| compound | space group | functional | mixing energy relative to MgAl2Se4 and MgIn2Se4 in the Fd-3m structure [meV per atom] |
|---|---|---|---|
| Mg2Al3InSe8 | No. 166 | DFT-HSE06 | 10.04 |